DFT results

Task: estimate the phonons alone in r2SCAN, at 300 K result for Li2NiSi (P42/mmc) (spin-orbit: if heavy).
Answer: phonon-limited electrical resistivity at room temperature 12.16 μΩ·cm and electron λ_mfp (300 K, r2SCAN, any SOC correction applied) 16.5 nm

Q: What does phonons alone in r2SCAN, at 300 K give for LiMgN12Sc6Zr4 (Fmm2) (spin-orbit: if heavy)?
A: The phonon-limited electrical resistivity at room temperature is 30.64 μΩ·cm and the electron λ_mfp (300 K, r2SCAN, any SOC correction applied) is 14.1 nm.

Q: What does phonons alone in PBEsol, with the spins held in order, at 300 K give for Co7GaNi8 (I4/mmm)?
A: The phonon-limited electrical resistivity at room temperature is 3.53 μΩ·cm and the electronic mean free path ℓ (300 K, phonon scattering only) is 42.5 nm.

Q: What does phonons alone in r2SCAN, at 300 K give for ScAl2B6 (P6/mmm) (spin-orbit: if heavy)?
A: The phonon-limited electrical resistivity at room temperature is 7.28 μΩ·cm and the electron λ_mfp (300 K, r2SCAN, any SOC correction applied) is 20.4 nm.

Task: estimate the phonons alone in r2SCAN, at 300 K result for COZr2 (R-3m) (spin-orbit: if heavy).
Answer: phonon-limited electrical resistivity at room temperature 16.91 μΩ·cm and electron λ_mfp (300 K, r2SCAN, any SOC correction applied) 7.6 nm

Q: What does phonons alone in r2SCAN, at 300 K give for N8Sc7Ti (Fm-3m) (spin-orbit: if heavy)?
A: The phonon-limited electrical resistivity at room temperature is 20.41 μΩ·cm and the electron λ_mfp (300 K, r2SCAN, any SOC correction applied) is 13.1 nm.

Q: What does phonons alone in PBEsol, with the spins held in order, at 300 K give for FeNi9 (P4/m)?
A: The phonon-limited electrical resistivity at room temperature is 2.01 μΩ·cm and the electronic mean free path ℓ (300 K, phonon scattering only) is 71.5 nm.

Q: What does the Boltzmann equation for a metal (on r2SCAN's electron-phonon coupling, with PBEsol's spin-orbit correction) give for AsHfNb (Pnma) (spin-orbit: if heavy)?
A: The phonon-limited electrical resistivity at room temperature is 52.72 μΩ·cm, the ρ_ph(300 K) along the best-conducting direction (r2SCAN, SOC-corrected where applicable) is 45.79 μΩ·cm, the ratio of worst-direction to best-direction resistivity in r2SCAN, after any SOC correction is 1.57, the electronic mean free path ℓ at room temperature is 4.7 nm, the electron Drude lifetime τ_D at room temperature from r2SCAN, with spin–orbit correction if any is 10.4 fs and the 300 K resistivity of 8-nm-wide square nanowires from r2SCAN, corrected for spin-orbit interaction where applicable is 66.1 μΩ·cm.

Q: What does phonons alone in PBEsol, with the spins held in order, at 300 K give for VMnFe6 (P4/mmm) (remark: relaxed again to a volume 10% smaller than its try's)?
A: The phonon-limited electrical resistivity at room temperature is 15.17 μΩ·cm and the electronic mean free path ℓ (300 K, phonon scattering only) is 6.4 nm.

Task: estimate the phonons alone in PBEsol, with the spins held in order, at 300 K result for Co2Mn3 (I4/mmm) (remark: relaxed again to a volume 8% smaller than its try's).
Answer: phonon-limited electrical resistivity at room temperature 63.05 μΩ·cm and electronic mean free path ℓ (300 K, phonon scattering only) 5.0 nm

Q: What does phonons alone in r2SCAN, at 300 K give for Cu3Pd (I4/mmm) (spin-orbit: if heavy)?
A: The phonon-limited electrical resistivity at room temperature is 3.61 μΩ·cm and the electron λ_mfp (300 K, r2SCAN, any SOC correction applied) is 35.9 nm.

Q: What does phonons alone in r2SCAN, at 300 K give for B2C4Y (Cmmm) (spin-orbit: if heavy)?
A: The phonon-limited electrical resistivity at room temperature is 13.22 μΩ·cm and the electron λ_mfp (300 K, r2SCAN, any SOC correction applied) is 16.2 nm.

Q: What does the Boltzmann equation for a metal (on r2SCAN's electron-phonon coupling, with PBEsol's spin-orbit correction) give for Bi3Lu4Te (Pm-3m) (spin-orbit: if heavy)?
A: The phonon-limited electrical resistivity at room temperature is 28.65 μΩ·cm, the ρ_ph(300 K) along the best-conducting direction (r2SCAN, SOC-corrected where applicable) is 28.65 μΩ·cm, the ratio of worst-direction to best-direction resistivity in r2SCAN, after any SOC correction is 1.00, the electron λ_mfp (300 K, r2SCAN, any SOC correction applied) is 10.6 nm, the electron Drude lifetime τ_D at room temperature from r2SCAN, with spin–orbit correction if any is 14.1 fs and the 300 K resistivity of 8-nm-wide square nanowires from r2SCAN, corrected for spin-orbit interaction where applicable is 49.1 μΩ·cm.

Task: estimate the phonons alone in r2SCAN, at 300 K result for COTi2 (R-3m) (spin-orbit: if heavy).
Answer: phonon-limited electrical resistivity at room temperature 15.48 μΩ·cm and electron λ_mfp (300 K, r2SCAN, any SOC correction applied) 6.0 nm

Task: estimate the phonons alone in r2SCAN, at 300 K result for N2ScZr (R-3m) (spin-orbit: if heavy).
Answer: phonon-limited electrical resistivity at room temperature 13.47 μΩ·cm and electron λ_mfp (300 K, r2SCAN, any SOC correction applied) 8.0 nm

Task: estimate the phonons alone in r2SCAN, at 300 K result for AsBNb2 (P63/mmc) (spin-orbit: if heavy).
Answer: phonon-limited electrical resistivity at room temperature 31.58 μΩ·cm and electron λ_mfp (300 K, r2SCAN, any SOC correction applied) 8.5 nm

Task: estimate the phonons alone in r2SCAN, at 300 K result for B5BeTi3 (P-62m) (spin-orbit: if heavy).
Answer: phonon-limited electrical resistivity at room temperature 7.91 μΩ·cm and electron λ_mfp (300 K, r2SCAN, any SOC correction applied) 19.2 nm

Task: estimate the phonons alone in r2SCAN, at 300 K result for Be4CuLi (F-43m) (spin-orbit: if heavy).
Answer: phonon-limited electrical resistivity at room temperature 13.98 μΩ·cm and electron λ_mfp (300 K, r2SCAN, any SOC correction applied) 15.1 nm

Q: What does the Boltzmann equation for a metal (on r2SCAN's electron-phonon coupling, with PBEsol's spin-orbit correction) give for BeHfSi (P63/mmc) (spin-orbit: if heavy)?
A: The phonon-limited electrical resistivity at room temperature is 20.41 μΩ·cm, the ρ_ph(300 K) along the best-conducting direction (r2SCAN, SOC-corrected where applicable) is 17.50 μΩ·cm, the ratio of worst-direction to best-direction resistivity in r2SCAN, after any SOC correction is 1.27, the electron λ_mfp (300 K, r2SCAN, any SOC correction applied) is 30.3 nm, the electron Drude lifetime τ_D at room temperature from r2SCAN, with spin–orbit correction if any is 58.9 fs and the 300 K resistivity of 8-nm-wide square nanowires from r2SCAN, corrected for spin-orbit interaction where applicable is 65.2 μΩ·cm.

Task: estimate the phonons alone in r2SCAN, at 300 K result for Al4Cu (I4/m) (spin-orbit: if heavy).
Answer: phonon-limited electrical resistivity at room temperature 4.58 μΩ·cm and electron λ_mfp (300 K, r2SCAN, any SOC correction applied) 15.9 nm

Q: What does phonons alone in PBEsol, with the spins held in order, at 300 K give for Co4FeGa2V (I41/amd)?
A: The phonon-limited electrical resistivity at room temperature is 35.71 μΩ·cm.

Task: estimate the phonons alone in r2SCAN, at 300 K result for CaTi2O4 (Cmcm) (spin-orbit: if heavy).
Answer: phonon-limited electrical resistivity at room temperature 147.77 μΩ·cm and electronic mean free path ℓ at room temperature 2.0 nm

Q: What does the Boltzmann equation for a metal (on r2SCAN's electron-phonon coupling, with PBEsol's spin-orbit correction) give for ditantalum nitride (Pnnm) (spin-orbit: if heavy)?
A: The phonon-limited electrical resistivity at room temperature is 23.49 μΩ·cm, the ρ_ph(300 K) along the best-conducting direction (r2SCAN, SOC-corrected where applicable) is 16.50 μΩ·cm, the ratio of worst-direction to best-direction resistivity in r2SCAN, after any SOC correction is 2.52, the electron λ_mfp (300 K, r2SCAN, any SOC correction applied) is 5.3 nm, the electron Drude lifetime τ_D at room temperature from r2SCAN, with spin–orbit correction if any is 7.8 fs and the 300 K resistivity of 8-nm-wide square nanowires from r2SCAN, corrected for spin-orbit interaction where applicable is 25.8 μΩ·cm.
As measured, Ta2N (hexagonal, P63/mmc) has a resistivity of 263 μΩ cm.

Task: estimate the phonons alone in r2SCAN, at 300 K result for C2LiO2Ti3 (R-3m) (spin-orbit: if heavy).
Answer: phonon-limited electrical resistivity at room temperature 16.64 μΩ·cm and electron λ_mfp (300 K, r2SCAN, any SOC correction applied) 12.9 nm